| Compound | Symmetry | Case | Method | Remark | Result |
|---|---|---|---|---|---|
| monoclinic hafnium oxide | P2_1/c | tin-fluorine pair (Sn_Hf–F_i) | HSE06 | Sn_Hf–F_i(+1) can rearrange into a lower defect; Sn_Hf–F_i(+1) is lower with its parts further apart; Sn_Hf–F_i can rearrange into a lower defect; F_i(+1) can rearrange into a lower defect; F_i can rearrange into a lower defect | Eb (energy released on pairing) for (Sn_Hf-F_i) (q = +1) formed from Sn_Hf (q = 0) + F_i (q = +1) 0.05 eV |
| beta-Ga2O3 | C2/m | C on O's site next to S on O's site | HSE06 | C_O–S_O(+6) may not be converged; the host may rearrange around C_O–S_O(+6); C_O(+5) may not be converged; S_O(+4) may not be converged; the host may rearrange around S_O(+4) | Eb (energy released on pairing) for Fermi level at the host's own trapped hole's level -3.22 eV |
| monoclinic zirconia | - | yttrium-vacancy pair (Y_Zr–V_O) | HSE06 | the host may rearrange around Y_Zr(+1) | Eb (energy released on pairing) for Fermi level at the host's own trapped hole's level 0.19 eV |
| HfZrO4 | Pc | Al on Hf's site next to Al on Hf's site, an ordered alloy | r²SCAN | the host may rearrange around Al_Hf–Al_Hf(0) | Eb (energy released on pairing) for (Al_Hf-Al_Hf) (q = 0) formed from Al_Hf (q = 0) + Al_Hf (q = 0) 1.05 eV |
| alpha-quartz SiO2 | P3221 | Al on Si's site next to N on O's site | PBE0 | the host may rearrange around Al_Si–N_O(+2) | Eb (energy released on pairing) for (Al_Si-N_O) (q = +2) formed from Al_Si (q = +1) + N_O (q = +1) 2.28 eV |